{"compound": "Pt₂Ag", "space_group": "#164", "method": "DFT-r2SCAN", "shear modulus G [GPa]": 60, "modulus of elasticity in tension [GPa]": 164}
{"compound": "La₃Te₄", "space_group": "#220", "method": "DFT-PBEsol", "shear modulus G [GPa]": 29, "modulus of elasticity in tension [GPa]": 75}
{"compound": "NaC₆H₃O₄N₂·2H₂O", "space_group": "#2", "method": "DFT-r2SCAN", "shear modulus G [GPa]": 10, "modulus of elasticity in tension [GPa]": 25}
{"compound": "barium hexafluorostannate", "space_group": "#166", "method": "r2SCAN+rVV10", "shear modulus G [GPa]": 28, "modulus of elasticity in tension [GPa]": 72}
{"compound": "Zr2IrAl3", "space_group": "P63/mmc", "method": "DFT-r2SCAN", "shear modulus G [GPa]": 97, "modulus of elasticity in tension [GPa]": 240}
{"compound": "BaAlGe5O2N7", "space_group": "P1", "method": "DFT-r2SCAN", "shear modulus G [GPa]": 67, "modulus of elasticity in tension [GPa]": 167}
{"compound": "Sr2NdMn2O7", "space_group": "I4/mmm", "method": "DFT-r2SCAN", "shear modulus G [GPa]": 90, "modulus of elasticity in tension [GPa]": 228}
{"compound": "Co₇Ge", "space_group": "#25", "method": "DFT-r2SCAN", "shear modulus G [GPa]": 84, "modulus of elasticity in tension [GPa]": 222}
{"compound": "MgPd₈Sn₂", "space_group": "#71", "method": "DFT-r2SCAN", "shear modulus G [GPa]": 44, "modulus of elasticity in tension [GPa]": 119}
{"compound": "Hf₄Al₄C₇", "space_group": "#164", "method": "DFT-r2SCAN", "shear modulus G [GPa]": 157.8, "modulus of elasticity in tension [GPa]": 379}
{"compound": "cubic indium phosphide", "space_group": "#216", "method": "r2SCAN+rVV10", "shear modulus G [GPa]": 33.9, "modulus of elasticity in tension [GPa]": 87.7, "experimental value": "shear modulus 34 GPa, Young's modulus 89 GPa"}
{"compound": "Lu₂MnSn₂", "space_group": "#127", "method": "DFT-r2SCAN", "shear modulus G [GPa]": 46, "modulus of elasticity in tension [GPa]": 114}
{"compound": "LiIrSn₄", "space_group": "#140", "method": "DFT-r2SCAN", "shear modulus G [GPa]": 56, "modulus of elasticity in tension [GPa]": 136}
{"compound": "Ca₂RhCu₃", "space_group": "#8", "method": "DFT-r2SCAN", "shear modulus G [GPa]": 30, "modulus of elasticity in tension [GPa]": 78}
{"compound": "Zr₆Co₁₆Ge₇", "space_group": "#225", "method": "DFT-r2SCAN", "shear modulus G [GPa]": 102, "modulus of elasticity in tension [GPa]": 256}
{"compound": "Ti₃Nb₂MoB₄", "space_group": "#38", "method": "DFT-r2SCAN", "shear modulus G [GPa]": 167.6, "modulus of elasticity in tension [GPa]": 404}
{"compound": "Ca₃Si₂As₄", "space_group": "#14", "method": "DFT-r2SCAN", "shear modulus G [GPa]": 39, "modulus of elasticity in tension [GPa]": 95}
{"compound": "MnCoB₃", "space_group": "#63", "method": "DFT-r2SCAN", "shear modulus G [GPa]": 139, "modulus of elasticity in tension [GPa]": 352}
{"compound": "copper metasilicate", "space_group": "#51", "method": "r2SCAN+U+rVV10", "shear modulus G [GPa]": 32, "modulus of elasticity in tension [GPa]": 82}
{"compound": "AgBO2", "space_group": "Cc", "method": "DFT-r2SCAN", "shear modulus G [GPa]": 11, "modulus of elasticity in tension [GPa]": 29}
{"compound": "MnRhGe", "space_group": "#46", "method": "DFT-r2SCAN", "shear modulus G [GPa]": 63, "modulus of elasticity in tension [GPa]": 167}
{"compound": "L12 MnZn₃", "space_group": "#221", "method": "DFT-r2SCAN", "shear modulus G [GPa]": 60, "modulus of elasticity in tension [GPa]": 149}
{"compound": "Zr4Co2In5", "space_group": "P2/m", "method": "DFT-r2SCAN", "shear modulus G [GPa]": 61, "modulus of elasticity in tension [GPa]": 151}
{"compound": "K2NiF4-type Ba₂ZrO₄", "method": "DFT-r2SCAN", "shear modulus G [GPa]": 59, "modulus of elasticity in tension [GPa]": 152}